DFT results

We ran WC on a (0 0 1) slab of rocksalt tin monotelluride (t_film = 15.7 Å) and found that its calculated bandgap is 0.24 eV. Experiment gives bulk SnTe (NaCl type, Fm-3m) a band gap of 0.18 eV (300 K). We ran PBEsol+SOC on a two-dimensional crystal of MoTaTe3Se (remark: doubtful: it includes the strain energy of another functional's geometry) and found that its E_f is -0.36 eV/atom. We ran r2SCAN on a neutral Al-on-As antisite (site 2 of 3) in Al2AsSb in P3m1 (48-atom cell, from the pure elements) (remark: doubtful) and found that its energy of formation is 3.43 eV. We ran PBEsol on a (1 1 0) slab of zincblende gallium(III) nitride in F-43m, no. 216 (t_film = 9.6 Å) and found that its ionization energy is 5.85 eV. Measurements on GaN (P63mc) find an ionisation energy of 7.5 eV (p-type; sum of electron affinity and band gap). When La substituting for Ba in BaTiO3 in Pm (1 in 6) is calculated with MACE-MPA-0 (machine-learned potential), the substitution energy is -1.58 eV. When the (100) surface of Ni2Cu in I4/mmm (6.2 Å film) is calculated with PBEsol, the electron work function is 4.67 eV. We ran PBEsol on a neutral selenium-site vacancy (VSe) in a sheet of HfSeTe (+2% in-plane biaxial strain, 36-atom supercell) (remark: doubtful) and found that its electron work function is 4.69 eV. We ran PBE on a (1 1 0) slab of Co4Fe in I4/mmm, no. 139 (t_film = 5.3 Å) (remark: doubtful) and found that its DOS near E_F (about ±0.2 eV) is 1.226 states/eV per atom.